DFT results

At the rMS-RPBEl level, Ta3TiC2Si2 (P3m1) shows a volume per atom of 13.5 Å³ per atom.
At the r2SCAN level, BaAlGe (P-6m2) shows a volume per atom of 28.4 Å³ per atom.
According to HSE06, ordered In0.2Ga0.8P (#8) has a volume per atom of 21.3 Å³ per atom.
At the HSE12s level, CuMgSTe (#123) (at 4.5 gigapascals) shows a volume per atom of 18.8 Å³ per atom.
At the r2SCAN level, La2Sn2O7 (Fd-3m) (-3% uniaxial strain along [001]) shows a volume per atom of 13.9 Å³ per atom.
At the r2SCAN level, Ga3NAs2 (P3m1) shows a volume per atom of 18.8 Å³ per atom.
At the PBEsol level, PbZnSe2 (R-3m) (at 1.5 GPa) shows a volume per atom of 22.4 Å³ per atom.
At the PET-OMat-S (machine-learned potential) level, BaLaTi2N5 (P4/mmm) shows a volume per atom of 14.5 Å³ per atom.